Simulation summary

monoclinic HfO2 [P21/c], Lu on Hf's site next to Zr on Hf's site, charge +1, spin 1, about C1 symmetry, nucleus: O with 3 Hf at 2.04 to 2.17 Å, 2.61 Å from the atom with the most spin
functional: r²SCAN on HSE06 geometries
¹⁷O CQ: -2.26 MHz
net spin within the atom's Voronoi cell: 0.137 electrons

α-Al2O3 [#167], Pt-for-Al substitution, charge 0, spin 1/2, about C1 symmetry, nucleus: O with 3 Al at 1.84 to 1.99 Å and 1 Pt at 2.00 Å, 2.0 Å from the atom with the most spin, mean of 2 alike
functional: r²SCAN on HSE06 geometries
¹⁷O CQ: -5.05 MHz
net spin within the atom's Voronoi cell: 0.014 electrons